When the reaction of the H2PO4⁻ anion with Zr(OH)3–OZr(OH)3 (model compound for ZrO2) that cleaves the Zr–O linkage in water (with 3 extra explicit water molecules and 1 M etchant, route where the new group first attaches to the metal) is calculated with LC-ωPBE-D3(BJ)/SMD//B3LYP-D4 (remark: this method missed its lab check; includes the metal's uptake of water; the metal may hold too few waters; forms with a further bridge, which can be much lower, were left out), the free energy of the pre-reaction complex with respect to the isolated reactants at 25 °C is -63.4 kJ mol⁻¹, the Gibbs free energy of the first transition state (Zr-O bond formation) relative to the separated reactants at 25 °C is -36.9 kJ mol⁻¹, the ΔG(INT1) at 25 °C relative to separated reactants (scissile bond intact, incoming non-water ligand coordinated to the metal) is -108.9 kJ mol⁻¹, the relative Gibbs energy of TS2 (hydrogen transfer, 25 °C, separated reactants as zero) is -74.9 kJ mol⁻¹, the ΔG(IM2) relative to isolated reactants (bond unbroken, new metal-bound group other than H₂O, T = 25 °C) is -104.4 kJ mol⁻¹ and the G(TS3, Zr-O forming) − G(separated reactants) at 25 °C is -101.9 kJ mol⁻¹.
When the etch step *GaCl + *N + HF(g) + H2O(g) → *GaCl-F + *N-H + H2O(g) (HF splitting its H-F bond over GaCl and N, with H2O as the proton's relay) on GaN(0001), with three Cl for every four top Ga atoms (reactant-state bonds at one N centre: r(N–Ga) = 1.93/1.94/1.95/1.98 Å, cell area = 1.05 nm²) is calculated with r2SCAN+rVV10 (remark: not checked against measurements; a higher saddle may lie on the way; other bonds change too; the polar slab has an unscreened field; the product isn't quite the equation's; the saddle covers only a later part of the step; the saddle covers only part of the step), the E_a,rev (from the adsorbed products) is 0.90 eV.
When a-In-Ga-Zn-O (In:Ga:Zn = 4:2:3) containing an H_i defect (averaged over 5 sites with the hydroxyl O coordinated by 1 In and 2 Zn, E_F at the CBM, referenced to ½H2) is calculated with HSE06 (remark: a learned potential made the glass; not checked against measurements), the charged-state formation energy (q = +1) is -0.81 eV.
When one Sb atom on unsupported monolayer 1H-MoS2 with a 21.8° tilt boundary of pentagon-heptagon pairs, Mo-Mo bonded (at the transition state for crossing the sheet) is calculated with r2SCAN+rVV10 (remark: the saddle is unconfirmed), the atom-to-midplane distance of the sheet is 0.57 Å, the Bader charge of Sb is 0.52 e, the Hirshfeld magnetic moment of Sb is 0.07 μ_B, the N↑ − N↓ is 1 μ_B, the nearest-neighbor Sb–S distance is 2.42 Å and the nearest-neighbor Sb–Mo distance is 2.56 Å.
We ran harmonic transition-state theory on rev-vdW-DF2 on CH3CH* dissociation to CH3C* + H* at the (110) surface of tungsten (remark: this method missed its lab check on barriers) and found that its base-10 logarithm of the per-site reverse rate constant in s⁻¹ at 300 °C and unit coverages is 3.3.
When a vacuum-separated HfO2 (211) slab containing 5 cation planes and constructed from the antipolar orthorhombic structure (space group Pbca) (indexing cell 10.0 × 5.2 × 5.0 Å, biaxial strain: -3%, adsorbates: none) is calculated with r2SCAN+rVV10 (remark: not checked against measurements), the mean Bader charge of the cations in cation layer 1, counted inward from the surface and averaged over the two faces is 2.63 e, the mean Bader charge of the cations in cation layer 2, counted inward from the surface and averaged over the two faces is 2.65 e and the mean Bader charge of the cations in cation layer 3, counted inward from the surface and averaged over the two faces is 2.65 e.
We ran HSE06 on r2SCAN geometries on a Ga atom (bonded to 4 O; 3.54 Å from the defect) at an O vacancy (charge +2; the missing O was bonded to 2 Ga and 2 Zn; nearest metals Ga at 2.1 Å, Zn at 2.4 Å, Zn at 2.8 Å, Ga at 3.0 Å and Zn at 3.4 Å) in amorphous GaZnO_x (Ga/Zn = 1/2) (remark: such values missed their lab check; a learned potential made the glass; includes a lasting rearrangement of the glass) and found that its ⁷¹Ga QCC (C_Q) is 18.8 MHz.
We ran HSE06 on Ca interstitial migration in monoclinic zirconium oxide (space group P2_1/c) (path: the lowest for long-range travel within one plane, charge +2) (remark: not checked against measurements) and found that its migration barrier E_m is 2.12 eV.